Calculated properties

Calculations on BN* → B* + N* on Mo(321) with harmonic transition-state theory on RPBE//rev-vdW-DF2 yield a log10 of the forward rate constant in s⁻¹ (200 °C) of -2.7, a log10 of the forward rate constant in s⁻¹ (300 °C) of 0.1, a log10 of the forward rate constant in s⁻¹ (400 °C) of 2.1 and a log10 of the backward rate constant in s⁻¹ (300 °C, per site at unit coverages) of 4.7.

Calculations on the reaction Ti(CH3CH(CH3)O)4* → Ti(CH3CH(CH3)O)3* + CH3CH(CH3)O* on Si-terminated C54-TiSi2(111) precovered with 17.6 Ti per nm² (1.82 nm² cell) with harmonic transition-state theory on r2SCAN+rVV10//rev-vdW-DF2 (remark: the same calculation in rev-vdW-DF2 missed its lab check on clean surfaces' barriers; may include the slab's own magnetism; an adsorbed state may be short-lived; only an estimate, as no saddle converged; may be too fast, as any rise to the separated fragments isn't counted) yield a log10 of the forward rate constant in s⁻¹ (200 °C) of 10.7, a log10 of the forward rate constant in s⁻¹ (300 °C) of 11.0 and a log10 of the forward rate constant in s⁻¹ (400 °C) of 11.2.

With harmonic transition-state theory on optB88-vdW//rev-vdW-DF2, we obtain for RuO₂* → RuO* + O* on Ru(0001) precovered with 3.9 O/nm² (cell cross-section 1.02 nm^2) (remark: the same calculation in rev-vdW-DF2 missed its lab check on clean surfaces' barriers; the layer rearranges into a higher form than its reference, and a lower one may exist) a log10 of the forward rate constant in s⁻¹ (200 °C) of 7.5, a log10 of the forward rate constant in s⁻¹ (300 °C) of 8.4, a log10 of the forward rate constant in s⁻¹ (400 °C) of 9.0 and a log10 of the backward rate constant in s⁻¹ (300 °C, per site at unit coverages) of 10.0.

With harmonic transition-state theory on r2SCAN+rVV10//rev-vdW-DF2, we obtain for the surface reaction CHC(O)O* + O* ⟶ CC(O)O* + OH* on the Ir(211) slab (remark: the same calculation in rev-vdW-DF2 missed its lab check on barriers) a log10 of the forward rate constant in s⁻¹ (200 °C, per site at unit coverages) of -4.3, a log10 of the forward rate constant in s⁻¹ (300 °C, per site at unit coverages) of -1.3, a log10 of the forward rate constant in s⁻¹ (400 °C, per site at unit coverages) of 0.8 and a log10 of the backward rate constant in s⁻¹ (300 °C, per site at unit coverages) of -3.8.

Calculations on the reaction NbCp(CO)4* + H* → Nb(CO)4* + CpH* on Si-terminated NbSi2(10-12) with harmonic transition-state theory on rev-vdW-DF2 (remark: this method missed its lab check on barriers; the saddle is only one stage's, and another may be higher; the barrier may be far too high, as the path may not begin at the reactant's lowest pose; DFT didn't follow the whole path) yield a log10 of the forward rate constant in s⁻¹ (200 °C, per site at unit coverages) of -6.0, a log10 of the forward rate constant in s⁻¹ (300 °C, per site at unit coverages) of -2.5 and a log10 of the forward rate constant in s⁻¹ (400 °C, per site at unit coverages) of 0.0.

With harmonic transition-state theory on r2SCAN+rVV10//rev-vdW-DF2, we obtain for the reaction Al(CH3CH(CH2)CH3)3Cl* → Al(CH3CH(CH2)CH3)2Cl* + CH3CH(CH2)CH3* on Al/Ir-terminated IrAl(110) (remark: the same calculation in rev-vdW-DF2 missed its lab check on barriers; a bond is so stretched that an adsorbate may be little more than its pieces; the path may not begin at the reactant's pose; DFT didn't follow the whole path) a log10 of the forward rate constant in s⁻¹ (200 °C) of 11.8, a log10 of the forward rate constant in s⁻¹ (300 °C) of 12.0 and a log10 of the forward rate constant in s⁻¹ (400 °C) of 12.1.

With harmonic transition-state theory on RPBE//rev-vdW-DF2, we obtain for the surface reaction Rh(CH₂CHCH₂)₃* + H* ⟶ Rh(CH₂CHCH₂)₂* + CH₃CHCH₂* on the Rh(211) slab (remark: the saddle is only one stage's, and another may be higher; DFT didn't follow the whole path) a log10 of the forward rate constant in s⁻¹ (200 °C, per site at unit coverages) of -1.4, a log10 of the forward rate constant in s⁻¹ (300 °C, per site at unit coverages) of 1.0, a log10 of the forward rate constant in s⁻¹ (400 °C, per site at unit coverages) of 2.7 and a log10 of the backward rate constant in s⁻¹ (300 °C, per site at unit coverages) of -8.4.